Computed values

r2SCAN+rVV10 predicts that CdCl (P2₁/m, #11) has a net spin moment of 0.00 μB per atom.
r2SCAN gives RbTeO2F (P21/m) a net spin moment of 0.00 μB per atom.
r2SCAN gives LiScSe₂ (I4₁/amd, #141) a net spin moment of 0.00 μB per atom.
r2SCAN+rVV10 gives Ruddlesden-Popper Sr2SnO4 (I4/mmm) a net spin moment of 0.00 μB per atom.
HSE06 gives TaNS₂F₆ (R-3, #148) a net spin moment of 0.00 μB per atom.
r2SCAN gives BeAs (I-4m2, #119) a net spin moment of 0.00 μB per atom.
r2SCAN predicts that Li₂Th(CN₂)₃ (R-3c, #167) has a net spin moment of 0.00 μB per atom.
r2SCAN predicts that Nb2BAs (P63/mmc) has a net spin moment of 0.00 μB per atom.
r2SCAN predicts that PaN (Fm-3m, #225) has a net spin moment of 0.00 μB per atom.
vdW-DF3-opt2 predicts that ThC₂ (I4/mmm, #139) has a net spin moment of 0.00 μB per atom.
r2SCAN+rVV10 gives CaGa₂Br₅Cl (Pnma, #62) a net spin moment of 0.00 μB per atom.
PBE predicts that Ta₂ReSe₆ (Cm, #8) has a net spin moment of 0.00 μB per atom.